DFT results

crystal  symmetry  system  functional  remark  density of electronic states g(E) within roughly 0.4 eV on either side of the Fermi level [states/eV per atom]
Sr5Al5Sn  P-6m2  neutral B interstitial, 44-atom cell  HSE06  -  0.275
LaYSeS  R3m  Hf substituting for Y, 1 in 7  r²SCAN+SOC  -  0.449
hexagonal Zr4GaPN2  P-6m2  neutral P_i, 32 atoms per supercell  r²SCAN-L  -  0.328
tetragonal Ba2AgZn4Al3  P-4m2  Pb_Ag, 1 of 4 replaced  r2SCAN  -  0.481
hexagonal Ti5Sn3  P6_3/mcm  Lu_Sn, 1 of 12 replaced  LDA  -  1.061
Pd3In7  Im-3m  -  LDA  -  0.235
Li2PdSb  F-43m  neutral Li vacancy (next to 4 Li and 4 Pd), 32-atom cell  HSE06  -  0.289
monoclinic SrMg6In6  C2/m  neutral In_Mg (site 2 of 2), 26 atoms per supercell  r²SCAN+D3(BJ)  -  0.341
tetragonal Pd3Au  I4/mmm  -  MS-B86bl  -  1.426
trigonal HfTi4NbN6  P3m1  neutral Hf_Ti (site 1 of 4), 48 atoms per supercell  rev-vdW-DF2  -  0.420
φ-AgIn2  -  As_In, 1 of 16 replaced  r2SCAN  -  0.347
rhombohedral Mo7Cr  R-3m  neutral Mo_Cr, 32 atoms per supercell  LDA  -  0.745
triclinic Sc3In7  P-1  Zr_Sc (next to 10 In and 2 Sc), 1 of 9 replaced  PBEsol  -  0.506
trigonal Ba7Al13  P-3m1  Hg_Al (11-fold site), 1 of 26 replaced  r2SCAN  -  0.443
BaZn3Al4  P4/mmm  -  rMS-RPBEl  doubtful  0.340
tetragonal Pb2TiNbO6  P4/mmm  Sn_Pb, 1 of 8 replaced  r2SCAN  -  0.272